DFT results

- V6Pd2CuAu in Amm2, orthorhombic, -3% uniaxial strain along [001], other dimensions held: optB86b-vdW density of states within about 0.2 eV of the Fermi energy 0.851 states/eV per atom
- Ti3S2Se4 in P3m1, trigonal: r2SCAN+rVV10 (remark: without LO-TO splitting) top zone-centre optical mode 363 1/cm